Computed values

| Crystal | System | Theory | Remark | Average interatomic distance in the bonds that stretch [angstrom] | Cartesian interatomic force constant along the bond [eV/Å²] | H-bond contact distance between H and C [angstrom] |
|---|---|---|---|---|---|---|
| hydroxylated (101) face of α-cristobalite SiO2 with 4.9 OH nm⁻² present as single silanols | band of the O-H stretch of weakly hydrogen-bonded OH bonded to Si (the lower in wavenumber of 2 such; one mode per cell) at the reacting site after the step O-H* + HfCp2Me2 → O-Hf(C5H5)2Me* + CH4, 1.6 nm² cell | r²SCAN+rVV10 | the product may have lower forms | 0.969 | 45.3 | 2.27 |